Calculated properties

With TM, we obtain for the point defect Fe_Ag in Ag2CdGeS4 (Pmn2_1) (1/8 substitution) (remark: doubtful: it includes the strain energy of another functional's geometry) a substitution energy of 0.40 eV.

Calculations on the point defect Sb_Pb in TiPdPb (F-43m) (1/8 substitution) with HSE06 (remark: doubtful: it includes the strain energy of another functional's geometry) yield a substitution energy of -0.74 eV.

With HSE06, we obtain for the point defect Ba_Eu in EuPt4In (F-43m) (1/4 substitution) a substitution energy of 0.78 eV.

With r2SCAN+SOC, we obtain for the point defect P_C (next to 3 Mo and 3 Zr) in Zr2TiMoC4 (R3m) (1/16 substitution) (remark: doubtful: the cell, or its vacuum, may be too small for this result) a substitution energy of -0.41 eV.

With r²SCAN, we obtain for the point defect Al_Zn in Pd9CuZn2 (P4/mmm) (1/8 substitution) a substitution energy of -1.13 eV.

Calculations on the point defect Al_Si in TiPdSi (Pnma) (1/8 substitution) with HSE06 (remark: doubtful: it includes the strain energy of another functional's geometry) yield a substitution energy of 1.04 eV.

With HSE06, we obtain for the point defect Ga_Al in C15 lanthanum dialuminide (1/16 substitution) a substitution energy of -0.17 eV.

With PET-OMat-S (machine-learned potential), we obtain for the point defect In_Sn in CdGa2SnO6 (C2/c) (1/4 substitution) a substitution energy of 1.44 eV.

Calculations on the point defect Br_S (site 3 of 4) in Hf3NbS8 (P-3m1) (1/24 substitution) with r2SCAN+D3(BJ) yield a substitution energy of 0.39 eV.

Calculations on the point defect Te_Se (6-fold site) in Y4Se3O2 (C2/m) (1/9 substitution) with PET-OMat-S (machine-learned potential) yield a substitution energy of 1.43 eV.

With LDA, we obtain for the point defect Zn_Co in Heusler TaCo2Al (1/16 substitution) (remark: doubtful: it includes the strain energy of another functional's geometry) a substitution energy of 1.27 eV.

With MS2, we obtain for the point defect Ge_Ti in ordered Hf0.25Zr0.25Ti0.5N (P4/mmm) (1/8 substitution) (remark: doubtful: it includes the strain energy of another functional's geometry) a substitution energy of 5.05 eV.

With r2SCAN+rVV10, we obtain for the point defect Cl_S (site 1 of 2) in ordered InTe0.125S0.25Se0.625 (P3m1) (1/6 substitution) (remark: doubtful: it includes the strain energy of another functional's geometry) a substitution energy of 0.79 eV.

Calculations on the point defect Re_Ru in K2NiF4-type SRO214 (1/5 substitution) with r²SCAN (remark: doubtful: the cells may be in different spin or electronic states, so their differences needn't come from the stated change) yield a substitution energy of -2.90 eV.

Calculations on I substituting for Te (6-fold site) in Bi2Te3-type In2Te3 (R-3m) (1 in 21) with rVV10 yield a substitution energy of -0.96 eV.

Calculations on the point defect Ba_Sr (14-fold site) in Sr3Pd (Cmcm) (1/18 substitution) with PET-OMAD-S (machine-learned potential) yield a substitution energy of 0.12 eV.

Calculations on the point defect I_Se (next to 3 Cd and 1 Hg) in Cd4Hg3S5Se2 (Cm) (1/6 substitution) with PET-MAD-S 1.6 (machine-learned potential) yield a substitution energy of 0.07 eV.

Calculations on In substituting for Cu in stannite Cu2ZnGeSe4 (I-42m) (1 in 10) with r²SCAN yield a substitution energy of 0.86 eV.

With LDA, we obtain for the point defect Al_B in LaBS3 (C2/m) (1/8 substitution) (remark: doubtful: it includes the strain energy of another functional's geometry) a substitution energy of -1.03 eV.

Calculations on Al substituting for Ti in α-Ti (P63/mmc) (1 in 36) with r²SCAN yield a substitution energy of -1.01 eV.

With PBEsol, we obtain for the point defect P_N (site 3 of 5) in ordered YSc1.5In1.5N4 (C2/m) (1/16 substitution) a substitution energy of 2.48 eV.

With r²SCAN, we obtain for the point defect Cs_Ba in BaCu2O2 (I4_1/amd) (1/6 substitution) a substitution energy of 3.01 eV.

Calculations on the point defect Cl_O (site 1 of 2) in Mg2ScNbO6 (R3) (1/24 substitution) with MS0 (remark: doubtful: it includes the strain energy of another functional's geometry) yield a substitution energy of 4.63 eV.

Calculations on Pb substituting for In in In2Se (P63/mmc) (1 in 16) with r2SCAN+SOC yield a substitution energy of 0.45 eV.

Calculations on As substituting for Ge (site 2 of 2) in BaCaRh2Ge2 (P4mm) (1 in 8) with r²SCAN yield a substitution energy of -0.49 eV.

With HSE06, we obtain for Cd substituting for Mg in Mg2Pd5Al (Pbam) (1 in 8) a substitution energy of 0.98 eV.

Calculations on the point defect Mo_Mn (site 1 of 2) in Mn3Rh2Se8 (C2/m) (1/6 substitution) with PBEsol (remark: not the ground state; doubtful) yield a substitution energy of 0.98 eV.

With r²SCAN, we obtain for the point defect Ag_Zn in SrZnGa (P6_3/mmc) (1/8 substitution) a substitution energy of 0.10 eV.

Calculations on a vanadium-for-Mg substitution (4-fold site) in Mg3Nb6O11 (P-3m1) (1/6 substitution) with r²SCAN yield a substitution energy of 2.07 eV.

With HSE06, we obtain for the point defect Au_Ag (site 2 of 4) in Ag4HgGe2S7 (Cc) (1/8 substitution) a substitution energy of 0.45 eV.

With HSE06, we obtain for K substituting for La (next to 12 Ge) in La2IrGe3 (P6/mmm) (1 in 8) a substitution energy of 2.99 eV.

With PBEsol, we obtain for As substituting for Mn in MnCo2Sn (Fm-3m) (1 in 8) a substitution energy of 0.80 eV.